Crystal, Space group, Case, Functional, Remark, Result
yttrium oxyiodide, P4/nmm, "two-dimensional crystal, 1-layer-thick film", PBE0@PBE, -, calculated band gap 5.31 eV
ordered GaTe0.5Se0.5, P63mc, "two-dimensional crystal, layer count 3", HSE06@PBE, doubtful, electron affinity 3.60 eV
MoGeSi, Cmcm, -, WC, -, density of states within about 0.4 eV of the Fermi level 0.197 states/eV per atom
tantalum digermanide, P6222, "(0001) facet, 9.0 Å thick film", PBE, -, density of states within about 0.2 eV of the Fermi level 0.819 states/eV per atom
ordered Sn0.5Si0.5C, P3m1, "point defect Sb_Si (site 1 of 2), on 1 of 8 sublattice sites", PBEsol, -, lattice constant a 3.358 Å; lattice constant c 10.96 Å; mean distance from the doped site to its 4 nearest neighbours 2.168 Å; change in volume per atom 2.404 %
ordered Ga0.5Al0.5P0.5As0.5, Cm, -, PBEsol, -, volume 21.5 Å³ per atom
MgMnN2, I-42d, "(110) surface, 8.0 Å film", PBEsol, doubtful, mean distance to the nearest neighbour 1.808 Å; distance between the film's outermost nuclei 6.697 Å; shortest distance between two atoms 1.648 Å
In2AlP2As, Cm, -, PBE, -, energy of formation -0.33 eV per atom